{"compound": "CuO2Sn", "space_group": "P4mm", "system": "two-dimensional crystal, 3-layer", "method": "LDA", "remark": "doubtful", "vacuum work function [eV]": 5.26}
{"compound": "PtAgCu2", "space_group": "Pmm2", "system": "(110) surface, 4.4 Å film", "method": "r2SCAN", "vacuum work function [eV]": 5.03}
{"compound": "L11 CuNi(10-10) slab", "system": "4.3 Å thick", "method": "PBEsol", "vacuum work function [eV]": 4.86}
{"compound": "NiWO4", "space_group": "P2/c", "system": "(001) surface, 4.9 Å film", "method": "LDA", "remark": "doubtful", "vacuum work function [eV]": 6.01}
{"compound": "1T-titanium(IV) selenide", "system": "two-dimensional crystal, 2-layer", "method": "optB88-vdW", "vacuum work function [eV]": 5.66}
{"compound": "FeS2Se2Ti2(001) slab", "space_group": "C2/m", "system": "5.2 Å thick", "method": "PBEsol", "remark": "doubtful", "vacuum work function [eV]": 4.95}
{"compound": "CoPt", "space_group": "R-3m", "system": "(11-20) surface, 8.0 Å film", "method": "PBEsol", "vacuum work function [eV]": 4.79}
{"compound": "Sc3In", "system": "(111) film, about 8 Å thick, with Cd for the outermost In", "method": "PBE", "vacuum work function [eV]": 3.14}
{"compound": "Mo3CrN4", "space_group": "P-6m2", "system": "(11-20) surface, 5.6 Å film", "method": "LDA", "remark": "doubtful", "vacuum work function [eV]": 4.68}
{"compound": "AlGa2N3(10-10) slab", "space_group": "P-3m1", "system": "7.7 Å thick", "method": "PBE", "vacuum work function [eV]": 5.35}
{"compound": "rutile vanadium(IV) oxide(100) slab", "space_group": "P42/mnm", "system": "11.4 Å thick", "measured": "VO2 (P21/c): work function = 4.81 eV", "method": "PBEsol", "remark": "doubtful", "vacuum work function [eV]": 5.78}
{"compound": "BaCuO3Sr(010) slab", "space_group": "Imm2", "system": "4.0 Å thick", "method": "LDA", "vacuum work function [eV]": 3.44}
{"compound": "ordered Zr0.5Ti0.5Si(100) slab", "space_group": "Pmn21", "system": "7.4 Å thick", "method": "PBEsol", "vacuum work function [eV]": 3.78}
{"compound": "rock-salt tin monotelluride(110) slab", "space_group": "Fm-3m", "system": "11.3 Å thick", "measured": "SnTe (Fm-3m): work function = 5.1 eV (8e+20 carriers per cm³, p-type, from Al-Al2O3-SnTe junction, tunnelling)", "method": "PBE", "vacuum work function [eV]": 4.40}
{"compound": "CoFe2Rh(110) slab", "space_group": "P4/mmm", "system": "6.1 Å thick", "method": "PW91", "vacuum work function [eV]": 4.59}
{"compound": "L12-ordered Fe3Pt(111) slab", "system": "8.5 Å thick", "method": "PBE", "vacuum work function [eV]": 4.91}